DFT results

low-density amorphous structure of InGaZnO4 at 5.24 grams per cubic centimetre, O atom (bonded to 2 In, 1 Ga and 1 Zn; 2.63 Å from the defect) at an O vacancy holding one H (charge +1; as H on metal; the missing O was bonded to 2 In and 2 Zn; nearest metals In at 2.0 Å, Zn at 2.2 Å, In at 2.2 Å, Zn at 2.3 Å and Ga at 3.4 Å) by DFT-r2SCAN (remark: such values missed their lab check; a learned potential made the glass) → ¹⁷O quadrupolar coupling constant C_Q 2.33 MHz, η_Q 0.59